crystal & space group & method & electronic contribution to the dielectric constant from r2SCAN \\
\hline
Li4HfTiO6 & C2/c & DFT (r2SCAN) & 3.94 \\
potassium calcium bismuth fluoride (KCaBiF$_6$) & Cmcm & DFT (r2SCAN) & 2.51 \\
K24Hg4BiAsTe10 & R3m & DFT (r2SCAN) & 4.06 \\
Al$_3$NbO$_4$(PO$_4$)$_2$ & P2/c & DFT (r2SCAN) & 2.51 \\
antifluorite potassium oxide & Fm-3m & DFT (r2SCAN) & 2.93 \\
CuAl2PN4 & I-4 & DFT (r2SCAN) & 5.17 \\
strontium yttrium gallium oxide (SrY$_2$Ga$_2$O$_7$) & I4/mmm & DFT (r2SCAN) & 4.06 \\